Simulation summary

Task: estimate the HSE06 result for Hg3AsI3 (Pm, No. 6) (remark: doubtful: it includes the strain energy of another functional's geometry).
Answer: E_f -0.35 eV atom⁻¹

Q: What does r2SCAN give for the zirconium cobalt nickel silicide Zr2Co3NiSi4 (C222, No. 21)?
A: The E_f is -0.78 eV atom⁻¹.

Task: estimate the RPA@r2SCAN result for the iridium antimonide IrSb (P63mc, No. 186).
Answer: E_f 0.32 eV atom⁻¹

Task: estimate the PBEsol result for the Co-Pt-Pd-Ni compound Co3PtPdNi7 (Pmmm, No. 47).
Answer: E_f 0.04 eV atom⁻¹

Q: What does r2SCAN give for NaTiSe2 (C2/c)?
A: The E_f is -1.30 eV atom⁻¹.

Q: What does MACE-MPA-0 (machine-learned potential) give for YbCoIn2 (Cmcm)?
A: The E_f is -0.27 eV atom⁻¹.

Q: What does LDA give for ordered Ba0.5Ca0.5Mg2As2 (Cmmm, No. 65) (remark: doubtful: it includes the strain energy of another functional's geometry)?
A: The E_f is -0.89 eV atom⁻¹.

Q: What does PBEsol give for the Mn-Ir-Al compound MnIr2Al4 (R-3m, No. 166)?
A: The E_f is -0.69 eV atom⁻¹.

Task: estimate the r2SCAN result for the scandium chromium nitride Sc3CrN (Pm-3m, No. 221) (remark: not the ground state).
Answer: E_f -0.80 eV atom⁻¹

Q: What does HSE06 give for the strontium rhodium platinum silicide Sr2RhPtSi2 (P-4m2, No. 115) (remark: doubtful: it includes the strain energy of another functional's geometry)?
A: The E_f is -0.86 eV atom⁻¹.

Task: estimate the rSCAN result for ordered Mg0.5Zn0.5WO4 (P2, No. 3).
Answer: E_f -2.41 eV atom⁻¹

Q: What does HSE06 give for Sc2GaAl3 (R-3m)?
A: The E_f is -0.56 eV atom⁻¹.